First-principles data

TiN (titanium nitride) (space group #225), self-supporting film (orientation (110), thickness 2.99 nm), 20 ML, T = 300 K, I ∥ [001] | r2SCAN meta-GGA (remark: not checked against measurements) | conductance per unit width in the ballistic limit (Fermi energy shifted by -0.2 eV): 36.1 G₀/nm | conductance per unit width in the ballistic limit (Fermi energy shifted by -0.1 eV): 38.0 G₀/nm | conductance per unit width in the ballistic limit (Fermi energy shifted by +0.1 eV): 40.5 G₀/nm | conductance per unit width in the ballistic limit (Fermi energy shifted by +0.2 eV): 41.7 G₀/nm
alpha-quartz silica, C_Si-Li_i associate, charge +1, C2 symmetry, local vibrational mode: the highest of 3, in a phonon gap | r2SCAN meta-GGA (remark: its lab check passed, but had no case like this) | harmonic isotope shift ν(¹³C) − ν(¹²C) for substitution of the defect C atom: -16.8 cm⁻¹
amorphous InGaZnO4 of low density (4.75 g/cm³), In atom (bonded to 5 O; 3.98 Å from the defect) at an O vacancy holding one H (charge +1; as H on metal; the missing O was bonded to 2 In, 1 Ga and 1 Zn; nearest metals Zn at 2.1 Å, Ga at 2.2 Å, In at 2.6 Å, In at 2.7 Å and Ga at 3.3 Å) | HSE06 on r²SCAN geometries (remark: such values missed their lab check, which had only other elements; a learned potential made the glass) | ¹¹⁵In quadrupolar coupling constant C_Q: 231 MHz
amorphous Si2N2O (1.7 NH2/nm², 3.4 OH/nm², 3.4 NH/nm²), reaction O-H* + Ru(tmm)(CO)3 → O-Ru(CO)3(tmm·H)* (Ru(tmm)(CO)3 = tricarbonyl(trimethylenemethane)ruthenium), 1.18 nm² supercell, gas pressure 10 Pa | transition-state theory on HSE06-D3(BJ)//r²SCAN+rVV10 (remark: r2SCAN+rVV10 missed its lab check on sticking probabilities; its edge-sharing tetrahedra may be unusually reactive; one patch of a glass that a learned potential made; the product can fall back, so it assumes a further step that takes 1 s; the slab has a lower form) | log10 of the net rate per site in s⁻¹ at 150 °C, for this reaction in the absence of competing ones: -8.9 | log10 of the net rate per site in s⁻¹ at 250 °C, for this reaction in the absence of competing ones: -9.9 | log10 of the net rate per site in s⁻¹ at 350 °C, for this reaction in the absence of competing ones: -10.5 | log10 of the net rate per site in s⁻¹ at 450 °C, for this reaction in the absence of competing ones: -11.0
reaction of Si(NH2)(OH)2-NH2 (SiN cluster model) with liquid water to break the Si-N bond, microsolvated by 3 additional waters, in pure water, associative channel | r²SCAN-D4/SMD//B3LYP-D4 (remark: this method missed its lab check; the change with temperature is unreliable; ωB97M-V's Si-N barriers are far below those from measured etch rates) | base-10 logarithm of the per-bond Eyring rate (s⁻¹) in neat water at 80 °C: 5.1 | base-10 logarithm of the per-bond Eyring rate (s⁻¹) in neat water at 160 °C: 5.2
interstitial H at the coincidence interface of tetragonal MoSi2(110) with bcc Ta(110), solute coverage 1 atom per 1.06 nm², 3:7 coincidence cell, 24.7° rotation, Ta strained 1.4% and -3.1% | GGA-PBEsol (remark: the same calculation in r2SCAN missed its lab check; an idealized interface, with no sites tried inside the Ta; the conductor would break within itself first) | Rice-Wang strengthening energy per solute atom (positive = strengthening, negative = embrittling), solute remaining on the Ta surface: -0.56 eV
HfO2 (hafnium oxide) (space group #29), F_O-N_O associate, minimum-energy configuration at every charge state | HSE06 hybrid DFT (remark: its two charges lie on unlike sites or axes; not checked against measurements) | Fermi level above E_V at which the stable charge state changes between 0 and -2, for a hydrostatic volume change of -1.5%: 5.715 eV | Fermi level above E_V at which the stable charge state changes between 0 and -2, for a hydrostatic volume change of +1.5%: 5.598 eV | defect level E(0/-2) − E_v, (001) biaxial strain of -2%: 5.627 eV | defect level E(0/-2) − E_v, (001) biaxial strain of +2%: 5.609 eV | CTL (0/-2) referenced to the valence band edge at -1% strain, uniaxial loading along [100]: 5.649 eV | CTL (0/-2) referenced to the valence band edge at +1% strain, uniaxial loading along [100]: 5.658 eV
CH3CHCH adsorbed on θ-CuAl2(001) with Al termination | rev-vdW-DF2 | d_min(C–Al), adsorbate C to surface Al: 2.00 Å | longest intra-adsorbate C-H bond length: 1.11 Å | longest C–C bond in the adsorbed species: 1.54 Å
a-Si4O5N2, one Ar atom, in the ring of 6 Si, 1 N and 5 O forming one cell's limiting constriction, whose centre lies 1.97 Å from the nearest atom of the undistorted network, shortest contact 2.54 Å for Ar···O | transition-state theory on r²SCAN+rVV10 (remark: not checked against measurements; a learned potential made the glass; uncertain by an order of magnitude or more; a real film may be far more permeable) | log10 of that cell's dilute-gas permeability in mol/(m s Pa) at 25 °C: -50.7 | log10 of that cell's dilute-gas permeability in mol/(m s Pa) at 200 °C: -37.1 | log10 of that cell's dilute-gas permeability in mol/(m s Pa) at 400 °C: -30.2 | log10 of that cell's dilute-gas permeability in mol/(m s Pa) at 900 °C: -23.2
(558)[1-10] symmetric tilt CSL boundary (Σ = 57) in BCC W | r2SCAN meta-GGA (remark: not checked against measurements) | work of separation: 5.45 J/m²
Ta-N bond-breaking reaction in wet etching of an oxidized tantalum nitride surface (modeled as the cluster TaO(OH)2-NHTaO(OH)2) by aqueous OH⁻, 3 additional explicit water molecules, 1 M etchant, hydrolysis | LC-ωPBE-D3(BJ)/SMD//B3LYP-D4 (remark: this method missed its lab check; includes the metal's uptake of water; the metal may hold too few waters; forms with a further bridge, which can be much lower, were left out) | relative Gibbs energy of the pre-reactive complex (25 °C, separated reactants as zero): -155.8 kJ/mol | Gibbs energy of activation Δ‡G from separated reactants (tantalum–nitrogen bond cleavage, T = 25 °C): -120.1 kJ/mol | ΔG(separated reactants → product complex) at 25 °C: -151.6 kJ/mol
RuAl (ruthenium aluminide) (space group #221), under uniaxial tension along [211], all other stress components relaxed | RPBE (remark: past the first instability in r2SCAN) | σ_true (tension, ε = 15%): 22.3 GPa | σ_true (tension, ε = 17.5%): 22.9 GPa | σ_true (tension, ε = 20%): 23.0 GPa | σ_true (tension, ε = 22.5%): 22.8 GPa | σ_true (tension, ε = 25%): 22.6 GPa | σ_true (tension, ε = 27.5%): 21.3 GPa
clean Si(001)-2×1, strained by −1.5% in its plane, reaction Ge (second layer) + Si (top layer) → Ge (top layer) + Si (second layer) (direct exchange between the top two layers; the two bonded atoms swap places directly, with no adatom or vacancy to help), 2.29 nm² cell | RPBE//r²SCAN+rVV10 (remark: not checked against measurements; a bare dimer is flat rather than buckled in some state) | ΔE‡: 1.29 eV | backward reaction barrier: 1.53 eV
Bi at the coincidence interface of Cu(111) with N-terminated WC-type TaN(0001), substituting on the most open Cu site, one solute atom per 0.66 nm², matched at 4:3 surface cells, rotated by 30°, TaN strained by -0.6% and -0.6% | r2SCAN meta-GGA (remark: not checked against measurements; an idealized interface, with no sites tried inside the TaN) | segregation energy ΔE_seg from a bulk Cu substitutional site (negative if bound): 0.15 eV
an isolated pair of neutral He and In atoms, lowest electronic state found, spin-unrestricted | scalar-relativistic ωB97M-V (remark: unlike r2SCAN's) | number of unpaired electrons (n_α − n_β) at r = 0.3 Å: 1 | number of unpaired electrons (n_α − n_β) at r = 0.35 Å: 1 | number of unpaired electrons (n_α − n_β) at r = 0.4 Å: 1 | number of unpaired electrons (n_α − n_β) at r = 0.45 Å: 1 | number of unpaired electrons (n_α − n_β) at r = 0.5 Å: 1 | number of unpaired electrons (n_α − n_β) at r = 0.6 Å: 1
2H-aluminum nitride, Cd_Al defect, total magnetic moment 2 μB for q = +1 and 1 μB for q = 0 | HISS (remark: such values missed their lab check) | luminescence band width at 0 K for capture of an electron by the defect with charge +1: 0.50 eV
the gas-phase reaction [AlCl2(OAc)]2 → 2 AlCl2(OAc) | a collision-limit estimate on CCSD(T)//PBE0-D3(BJ) (remark: not checked against measurements) | log10 k_∞ (s⁻¹), upper bound, 200 °C: 3.7 | log10 k_∞ (s⁻¹), upper bound, 300 °C: 6.6 | log10 k_∞ (s⁻¹), upper bound, 400 °C: 8.6
F at the coherent interface of W(001) with TiN(001), areal solute density 1/0.80 nm⁻², commensurate 1:1 surface cells, θ = 0°, ε(TiN) = 5.9%, 5.9% | GGA-PBEsol (remark: not checked against measurements; an idealized interface, with no sites tried inside the TiN; a lower, rearranged form isn't counted) | E_seg,min (from a bulk W substitutional site, negative if bound): -1.94 eV
amorphous In-Zn-O with In:Zn = 2:1, In atom (bonded to 4 O; 2.74 Å from the defect) at interstitial H (charge -1; as H on metal; nearest metals In at 1.8 Å, In at 2.1 Å, In at 2.7 Å, Zn at 3.1 Å and Zn at 3.4 Å) | r2SCAN meta-GGA (remark: not checked against measurements; a learned potential made the glass; usually not the lowest form at this charge; without the cell's charged background, about 0.2 eV higher per unit of positive charge; with the core hole its sign may differ) | initial-state chemical shift of the In 1s binding energy from its mean in the defect-free film: 0.33 eV | initial-state contribution to the In 1s binding energy shift, referenced to the same atom with no defect present: 0.08 eV
Si–H bond cleavage in Si(OH)3-H by HF2⁻ in aqueous solution, microsolvated by 3 extra waters, 1 mol/L etchant, associative route | ωB97M-V/SMD//B3LYP-D4 (remark: this method missed its lab check) | electronic energy of the reactant complex relative to the isolated reactants: -57.6 kJ/mol | ΔE_el(separated reactants → TS1, Si–F formation + H transfer): -21.0 kJ/mol | electronic energy of the intermediate adduct with respect to the isolated reactants: -42.7 kJ/mol | ΔE‡_elec (separated reactants → TS2, Si–H bond rupture with H transfer): -4.9 kJ/mol | electronic energy of the exit-channel complex relative to the separated-reactant asymptote: -130.9 kJ/mol
gas-phase dissociative ionization e⁻ + B(NHMe)3 → B(NHMe)2⁺ + NHMe + 2 e⁻ | CCSD(T)//ωB97X-D3(BJ) (remark: not checked against measurements) | E_th (thermochemical, 0 K): 10.43 eV
TiCl2(OH)⁺ formation from gas-phase TiCl3(OH) (e⁻ + TiCl3(OH) → TiCl2(OH)⁺ + Cl + 2e⁻) | ωB97M-V//ωB97X-D3(BJ) (remark: not checked against measurements) | E_th (thermochemical, 0 K): 12.39 eV
3R-MoS2 (space group R3m), B on Mo's site | r²SCAN+rVV10 with HSE06 band edges (remark: this method missed its lab check) | upper limit of the stable charge-state range: 0.00 e | lowest stable charge state: -2 e
gaseous Ag(OH), name: hydroxosilver | ωB97X-D3(BJ) | charge on the Ag atom from Hirshfeld population analysis (HPA): 0.40 e | Hirshfeld charge of the hydroxo ligand: -0.40 e